Calculated properties

Calculations on ScBeAlSi2 (P3m1) with r²SCAN yield a phonon-limited resistivity at room temperature along the most conductive direction (r2SCAN) of 22.36 μΩ-cm, a resistivity anisotropy ρ<sub>max</sub>/ρ<sub>min</sub> (r2SCAN) of 1.8, a Ziman resistivity ρ<sub>e</sub>-ph at T = 77 K (r²SCAN) of 2.56 μΩ-cm, a relative temperature coefficient of the electron-phonon resistivity, d(ln ρ)/dT, at room temperature of 0.41 % per K, a Drude relaxation time at room temperature (r2SCAN) of 19.6 fs and an unscreened plasma frequency ω<sub>p</sub> from the r²SCAN functional of 3.08 eV.
With r²SCAN, we obtain for hexagonal Tl<sub>2</sub>Sb (P-62m) a phonon-limited resistivity at room temperature along the most conductive direction (r2SCAN) of 120.90 μΩ-cm, a resistivity anisotropy ρ<sub>max</sub>/ρ<sub>min</sub> (r2SCAN) of 1.49, a Ziman resistivity ρ<sub>e</sub>-ph at T = 77 K (r²SCAN) of 37.79 μΩ-cm, a r2SCAN relative temperature coefficient of the electron-phonon resistivity, d(ln ρ)/dT, at room temperature of 0.336 % per K, a Drude relaxation time at room temperature (r2SCAN) of 3.9 fs and an unscreened plasma frequency ω<sub>p</sub> from the r²SCAN functional of 2.85 eV.
Calculations on Li2MgAu (F-43m) with r²SCAN yield a phonon-limited resistivity at room temperature along the most conductive direction (r2SCAN) of 11.77 μΩ-cm, a resistivity anisotropy ρ<sub>max</sub>/ρ<sub>min</sub> (r2SCAN) of 1, a Ziman resistivity ρ<sub>e</sub>-ph at T = 77 K (r²SCAN) of 2.12 μΩ-cm, a r2SCAN relative temperature coefficient of the electron-phonon resistivity, d(ln ρ)/dT, at room temperature of 0.365 % per K, a Drude relaxation time at room temperature (r2SCAN) of 8.3 fs and an unscreened plasma frequency ω<sub>p</sub> from the r²SCAN functional of 7.06 eV.
Calculations on NiH (Fm-3m) with r²SCAN yield a phonon-limited resistivity at room temperature along the most conductive direction (r2SCAN) of 5.06 μΩ-cm.
With r²SCAN, we obtain for Hf2GeSiTe2 (P-4m2) a phonon-limited resistivity at room temperature along the most conductive direction (r2SCAN) of 11.32 μΩ-cm, a resistivity anisotropy ρ<sub>max</sub>/ρ<sub>min</sub> (r2SCAN) of 18.00, a Ziman resistivity ρ<sub>e</sub>-ph at T = 77 K (r²SCAN) of 2.13 μΩ-cm, a r2SCAN relative temperature coefficient of the electron-phonon resistivity, d(ln ρ)/dT, at room temperature of 0.38 % per K, a Drude relaxation time at room temperature (r2SCAN) of 22.6 fs and an unscreened plasma frequency ω<sub>p</sub> from the r²SCAN functional of 3.62 eV.
Calculations on cubic CuCdSb (F-43m) with r²SCAN yield a phonon-limited resistivity at room temperature along the most conductive direction (r2SCAN) of 15.48 μΩ-cm, a resistivity anisotropy ρ<sub>max</sub>/ρ<sub>min</sub> (r2SCAN) of 1, a Ziman resistivity ρ<sub>e</sub>-ph at T = 77 K (r²SCAN) of 3.13 μΩ-cm, a r2SCAN relative temperature coefficient of the electron-phonon resistivity, d(ln ρ)/dT, at room temperature of 0.346 % per K, a Drude relaxation time at room temperature (r2SCAN) of 12.8 fs and an unscreened plasma frequency ω<sub>p</sub> from the r²SCAN functional of 4.97 eV.
With r²SCAN, we obtain for TaAs (P-6m2) a phonon-limited resistivity at room temperature along the most conductive direction (r2SCAN) of 13.53 μΩ-cm, a resistivity anisotropy ρ<sub>max</sub>/ρ<sub>min</sub> (r2SCAN) of 2.68, a Ziman resistivity ρ<sub>e</sub>-ph at T = 77 K (r²SCAN) of 3.30 μΩ-cm, a r2SCAN relative temperature coefficient of the electron-phonon resistivity, d(ln ρ)/dT, at room temperature of 0.371 % per K, a Drude relaxation time at room temperature (r2SCAN) of 57.6 fs and an unscreened plasma frequency ω<sub>p</sub> from the r²SCAN functional of 1.91 eV.
Calculations on hexagonal SrInSn (P6<sub>3</sub>mc) with r²SCAN yield a phonon-limited resistivity at room temperature along the most conductive direction (r2SCAN) of 30.03 μΩ-cm, a resistivity anisotropy ρ<sub>max</sub>/ρ<sub>min</sub> (r2SCAN) of 3.99, a Ziman resistivity ρ<sub>e</sub>-ph at T = 77 K (r²SCAN) of 13.94 μΩ-cm, a r2SCAN relative temperature coefficient of the electron-phonon resistivity, d(ln ρ)/dT, at room temperature of 0.339 % per K, a Drude relaxation time at room temperature (r2SCAN) of 6.7 fs and an unscreened plasma frequency ω<sub>p</sub> from the r²SCAN functional of 3.48 eV.
With r²SCAN, we obtain for orthorhombic Ti<sub>2</sub>TaC<sub>3</sub> (Immm) a phonon-limited resistivity at room temperature along the most conductive direction (r2SCAN) of 14.42 μΩ-cm, a resistivity anisotropy ρ<sub>max</sub>/ρ<sub>min</sub> (r2SCAN) of 1.11, a Ziman resistivity ρ<sub>e</sub>-ph at T = 77 K (r²SCAN) of 1.08 μΩ-cm, a r2SCAN relative temperature coefficient of the electron-phonon resistivity, d(ln ρ)/dT, at room temperature of 0.488 % per K, an electron mean free time in the Drude model at room temperature of 10.2 fs and an unscreened plasma frequency ω<sub>p</sub> from the r²SCAN functional of 5.66 eV.
With r²SCAN, we obtain for antifluorite Rh<sub>2</sub>P a phonon-limited resistivity at room temperature along the most conductive direction (r2SCAN) of 3.93 μΩ-cm, a resistivity anisotropy ρ<sub>max</sub>/ρ<sub>min</sub> (r2SCAN) of 1, a Ziman resistivity ρ<sub>e</sub>-ph at T = 77 K (r²SCAN) of 0.51 μΩ-cm, a r2SCAN relative temperature coefficient of the electron-phonon resistivity, d(ln ρ)/dT, at room temperature of 0.38 % per K, an electron mean free time in the Drude model at room temperature of 26.5 fs and an unscreened plasma frequency ω<sub>p</sub> from the r²SCAN functional of 6.85 eV.
With r²SCAN, we obtain for rhombohedral YThSb<sub>2</sub> (R-3m) a phonon-limited resistivity at room temperature along the most conductive direction (r2SCAN) of 18.33 μΩ-cm, a resistivity anisotropy ρ<sub>max</sub>/ρ<sub>min</sub> (r2SCAN) of 1.18, a Ziman resistivity ρ<sub>e</sub>-ph at T = 77 K (r²SCAN) of 3.92 μΩ-cm, a r2SCAN relative temperature coefficient of the electron-phonon resistivity, d(ln ρ)/dT, at room temperature of 0.35 % per K, an electron mean free time in the Drude model at room temperature of 14.2 fs and an unscreened plasma frequency ω<sub>p</sub> from the r²SCAN functional of 4.11 eV.
With r²SCAN, we obtain for cubic Li<sub>2</sub>RhAl (F-43m) a phonon-limited resistivity at room temperature along the most conductive direction (r2SCAN) of 7.49 μΩ-cm, a resistivity anisotropy ρ<sub>max</sub>/ρ<sub>min</sub> (r2SCAN) of 1, a Ziman resistivity ρ<sub>e</sub>-ph at T = 77 K (r²SCAN) of 1.03 μΩ-cm, a r2SCAN relative temperature coefficient of the electron-phonon resistivity, d(ln ρ)/dT, at room temperature of 0.39 % per K, a Drude relaxation time at room temperature (r2SCAN) of 14.5 fs and an unscreened plasma frequency ω<sub>p</sub> from the r²SCAN functional of 6.72 eV.
Calculations on cubic LiMgAgZn (F-43m) with r²SCAN yield a phonon-limited resistivity at room temperature along the most conductive direction (r2SCAN) of 5.87 μΩ-cm, a resistivity anisotropy ρ<sub>max</sub>/ρ<sub>min</sub> (r2SCAN) of 1, a resistivity due to phonon scattering at 77 K, calculated with Ziman's formula of 0.99 μΩ-cm, a r2SCAN relative temperature coefficient of the electron-phonon resistivity, d(ln ρ)/dT, at room temperature of 0.37 % per K, a Drude relaxation time at room temperature (r2SCAN) of 12.5 fs and an unscreened plasma frequency ω<sub>p</sub> from the r²SCAN functional of 8.15 eV.
Calculations on cubic ScMgIr<sub>2</sub> (Fm-3m) with r²SCAN yield a phonon-limited resistivity at room temperature along the most conductive direction (r2SCAN) of 3.55 μΩ-cm, a resistivity anisotropy ρ<sub>max</sub>/ρ<sub>min</sub> (r2SCAN) of 1, a Ziman resistivity ρ<sub>e</sub>-ph at T = 77 K (r²SCAN) of 0.61 μΩ-cm, a r2SCAN relative temperature coefficient of the electron-phonon resistivity, d(ln ρ)/dT, at room temperature of 0.361 % per K, a Drude relaxation time at room temperature (r2SCAN) of 26.6 fs and an unscreened plasma frequency ω<sub>p</sub> from the r²SCAN functional of 7.19 eV.
With r²SCAN, we obtain for LiIrZnAl (F-43m) a phonon-limited resistivity at room temperature along the most conductive direction (r2SCAN) of 6.63 μΩ-cm, a resistivity anisotropy ρ<sub>max</sub>/ρ<sub>min</sub> (r2SCAN) of 1, a Ziman resistivity ρ<sub>e</sub>-ph at T = 77 K (r²SCAN) of 1.09 μΩ-cm, a r2SCAN relative temperature coefficient of the electron-phonon resistivity, d(ln ρ)/dT, at room temperature of 0.37 % per K, a Drude relaxation time at room temperature (r2SCAN) of 13.2 fs and an unscreened plasma frequency ω<sub>p</sub> from the r²SCAN functional of 7.49 eV.
With r²SCAN, we obtain for La4As3Te (Cmmm) a phonon-limited resistivity at room temperature along the most conductive direction (r2SCAN) of 24.48 μΩ-cm, a resistivity anisotropy ρ<sub>max</sub>/ρ<sub>min</sub> (r2SCAN) of 1.14, a Ziman resistivity ρ<sub>e</sub>-ph at T = 77 K (r²SCAN) of 4.43 μΩ-cm, a r2SCAN relative temperature coefficient of the electron-phonon resistivity, d(ln ρ)/dT, at room temperature of 0.35 % per K, a Drude relaxation time at room temperature (r2SCAN) of 18.7 fs and an unscreened plasma frequency ω<sub>p</sub> from the r²SCAN functional of 3.18 eV.